Within PBE0-D3(BJ), gaseous Cr(triaz)3 (triaz: 1,3-diisopropyltriazenido) is found to have a molecular dipole of 0.23 D, a HOMO level of -5.89 eV, a calculated HOMO–LUMO gap of 4.73 eV, a zero-point vibrational energy (ZPVE) of 1617.0 kJ/mol, a S° at T = 298 K of 879 J/(mol K) and a harmonic frequency of the mode with the highest IR intensity of 1418 1/cm.

Within LAK + Landauer transport, the Σ9 (114)[1-10] symmetric tilt grain boundary in CsCl-type RuAl (remark: the same calculation in r2SCAN missed its lab check on pure metals' clean boundaries) is found to have a specific resistance (resistance × area) of 0.843 fΩ m², a mean electron reflection probability of 52.4 % and a ballistic Landauer conductance per unit area of 0.6219 ×10¹⁵ S/m².

a neutral V atom interacting with a neutral Mn atom in vacuum (lowest electronic state found, relative to the separate atoms) was studied in scalar-relativistic MP2 (remark: not checked against measurements), where its E<sub>int</sub> at R = 0.25 Å equals 6561.4 eV, its E<sub>int</sub> at R = 0.3 Å equals 4195.5 eV, its E<sub>int</sub> at R = 0.35 Å equals 2812.6 eV, its E<sub>int</sub> at R = 0.4 Å equals 1975.1 eV, its E<sub>int</sub> at R = 0.45 Å equals 1440.7 eV and its E<sub>int</sub> at R = 0.5 Å equals 1047.8 eV.

Within ωB97M-V//PBE0-D3(BJ), the gas-phase reaction Hf(OiPr)4 → Hf(OH)(OiPr)3 + propene (remark: not checked against measurements) is found to have an enthalpy of reaction at 298 K of 66.9 kJ/mol, a ΔG<sub>rxn</sub> at 298 K and 1 bar of 9 kJ/mol, a ΔG<sub>rxn</sub> at 500 K and 1 bar of -32 kJ/mol and a ΔG<sub>rxn</sub> at 700 K and 1 bar of -74 kJ/mol.

the gas-phase reaction SiBr(CH3)3 → Si(CH2)(CH3)2 + HBr was studied in transition-state theory on ωB97M(2)//PBE0-D3(BJ) with Lindemann falloff (remark: the same calculation in ωB97M-V missed its lab check on main-group rates; the saddle lies below the separated products), where its log10 k(T, p) in s⁻¹ for T = 300 °C, p = 100 Pa, bath gas N<sub>2</sub> equals -14.1.

One NH3 molecule in Si<sub>44</sub>N<sub>62</sub>H<sub>26</sub> supercell representing amorphous SiN:H with 20 at% H (at one cell's bottleneck, in a ring of 7 Si and 7 N atoms, centred 1.45 Å from the nearest atom of the undisturbed glass, closest contact H to H 1.67 Å) was studied in r2SCAN+rVV10 (remark: not checked against measurements; the glass is a bond-switching model; bonds of the glass change; for the intact gas, which may also react with the glass; a lower path may be missing; counted from a lower form of the glass), where its energy barrier for diffusion along the easiest path through the glass (highest point minus lowest-energy site) equals 3.21 eV.

Within r2SCAN+rVV10, one H2 molecule on free-standing graphene with a divacancy whose 4 rim atoms are replaced by N (in its physisorption well) (remark: the molecule can also react with the sheet) is found to have a H-H bond length in the molecule of 0.748 Å, a greatest distance by which a membrane atom is displaced of 0.01 Å and a total spin magnetic moment of 0.00 μ_B.

Within ωB97M-V/SMD//B3LYP-D4, the cleavage of the Sn–O bond in the tin-oxo resist model cluster Sn(CH<sub>3</sub>)(OH)<sub>2</sub>-OSn(OH)<sub>2</sub>CH<sub>3</sub> by aqueous H<sub>3</sub>PO<sub>4</sub> (3 further explicit waters, etchant at 1 mol/L, a path on which the metal first binds the new group) (remark: this method missed its lab check; the metal has fewer neighbors than in many solids, so may react far more easily than its film; the metal may hold too few waters; ωB97M-V's barriers on metals are below measured ones; forms with a further bridge, which can be much lower, were left out) is found to have a gas-phase electronic contribution to the activation free energy at 25 °C of -10.4 kJ/mol, an implicit solvation contribution to the free energy barrier at 25 °C of 39.0 kJ/mol, a ZPE contribution to ΔG‡ at 25 °C of -9.2 kJ/mol, a finite-temperature enthalpy correction to the Gibbs free energy barrier (without ZPVE) at 25 °C of -4.6 kJ/mol and a -TΔS term in the Gibbs free energy barrier at 25 °C of 11.8 kJ/mol.